First-principles data

BN in F-43m, C on B's site next to a vacancy of B, charge 0, spin 1, about Cs symmetry, nucleus: B with 4 N at 1.51 to 1.58 Å, 3.04 Å from the atom with the most spin, mean of 2 alike by DD-PBE0 on HSE06 geometries → isotropic component of the boron-11 hyperfine interaction -8.19 MHz, axial part b of the boron-11 hyperfine tensor (where A∥ = a + 2b) 1.13 MHz, nuclear quadrupole coupling constant of ¹¹B -0.47 MHz, Voronoi spin population of the atom -0.007 electrons